Simulation summary

With r2SCAN on r2SCAN+rVV10 geometries, we obtain for a C atom (bonded to O and 2 C, and to N of the surface) of intact adsorbed hexafluoroacetylacetone (enol) on NH2/NH-terminated β-Si3N4(0001) with 6.0 NH2 nm⁻² and 6.0 NH nm⁻² (adsorption density 0.67 nm⁻²) (remark: at best metastable, as a reacted form is lower) a Bader charge on C in the ground state of 0.91 e, a Bader charge of C with the core hole (hole charge included) of -0.16 e and a screening electrons gained by the adsorbate with the core hole (Bader count, which overstates charge transfer) of 0.50. Calculations on a C_N center in wurtzite aluminum nitride (space group P6_3mc, hexagonal) with HSE (remark: a further charge may be stable; a charge may not be stable; not checked against measurements) yield a highest stable charge q of 5 e. Calculations on Mo(CO)6 adsorbed on a full inhibitor layer of hexanethiol (bound by HexSH → C6H13* + S* + ½ H2; 2.6 per nm²) on bare Mo(110) surface (1.54 nm² supercell) with transition-state theory on r2SCAN+rVV10 (remark: not checked against measurements; with estimated vibrations) yield an Arrhenius parameter Ea of molecular desorption at 250 °C of 0.50 eV, a log₁₀ of the Arrhenius prefactor for desorption of the intact molecule, in s⁻¹, at 250 °C of 16.4, a log10 of the first-order rate constant for molecular desorption in s⁻¹ at 150 °C of 10.4, a log10 of the first-order rate constant for molecular desorption in s⁻¹ at 250 °C of 11.6 and a log10 of the first-order rate constant for molecular desorption in s⁻¹ at 350 °C of 12.4. With HSE06 ΔSCF on r2SCAN+rVV10 geometries, we obtain for a surface O atom (bonded to H and Si, and to Hf of the adsorbate; level with the adsorbate-free surface's top heavy atom) beside the adsorbed product of the step O-Hf(NEt2)3* → O-Hf(NEt2)(NEtCHMe)* + HNEt2 (earlier: Hf(NEt2)4 binds at O-H and loses NEt2 as HNEt2) on α-cristobalite SiO2(101) surface with 4.9 single silanol groups per nm² (adsorption density 0.61 nm⁻²) (remark: its lab check passed, but had no case like this; the product may have lower forms) an O 1s core ionization energy (relative to the vacuum level of the surface with no adsorbate, calibrated using one experimental peak) of 539.67 eV and a ΔBE(O 1s) vs. the substrate peak of 1.72 eV.